Calculated properties

ZnTe in P6422 by HSE06 hybrid DFT → calculated VBM–CBM gap 1.4 eV; vs measured: ZnTe (F-43m): band gap 2.26 eV (bulk)
ordered Ga0.5Al0.5N in P3m1 by evGW0 → calculated VBM–CBM gap 4.9 eV
ordered CuIn0.5Al0.5Se2 in I-4 by HSE06 hybrid DFT → calculated VBM–CBM gap 1.5 eV
PbIn2O5 in Cmcm by DD-r2SCANH with spin-orbit coupling → calculated VBM–CBM gap 2.3 eV